Compound & Symmetry & System & Functional & Remark & Isotropic part of the ¹⁷O hyperfine tensor [MHz] & Axial component of the ¹⁷O hyperfine tensor, (A∥ − A_iso)/2 [MHz] \\
\hline
cubic Y2O3 & No. 206 & nitrogen on the oxygen site, charge +2, spin 1/2, about C1 symmetry, nucleus: O with 1 N at 1.38 Å and 3 Y at 2.27 to 2.57 Å, 1.38 Å from the atom with the most spin & r2SCAN on HSE06 geometries & in a test radical the isotropic part was over 25% off the all-electron value & -40.0 & -41.4 \\